Q: What does r²SCAN+rVV10 give for an F atom (bonded to C; one of 6 alike) of intact adsorbed hexafluoroacetylacetone (enol) on pristine Al(111) (0.91 nm⁻² coverage)?
A: The bond length F-C is 1.34 Å and the height above the adsorbate-free surface's top heavy atom is 4.8 Å.

Task: estimate the r²SCAN+rVV10 result for an F atom (bonded to C; one of 6 alike) of intact adsorbed hexafluoroacetylacetone (enol) on Cu2O(111) (clean surface) (0.81 nm⁻² coverage) (remark: another termination may be more stable; the surface is metastable, as it has a lower form; includes a rearrangement of the slab; at best metastable, as a reacted form is lower).
Answer: bond length F-C 1.36 Å and height above the adsorbate-free surface's top heavy atom 1.7 Å